Calculated properties

* BaHfWN₄ (barium hafnium tungsten nitride) in P2₁/m: r²SCAN B0 78 GPa
* C₁₁H₁₂AgBrN₂ in P-1: r2SCAN+rVV10 B0 14 GPa
* LuOs₂Si₂ (lutetium osmium silicide) in I4/mmm: r²SCAN B0 188 GPa
* Hf₂ZrTaN₄ (hafnium zirconium tantalum nitride) in P2/m: r²SCAN B0 291 GPa
* Sc₃Mg₄Ag intermetallic in P4/mmm: r²SCAN B0 54 GPa
* Hf₂InAl intermetallic in P4/mmm: r²SCAN B0 111 GPa
* VCr₂Ir₃ intermetallic in Cmmm: r²SCAN B0 259 GPa
* Fe3Ni3Si2 in Pmmm: r²SCAN B0 201 GPa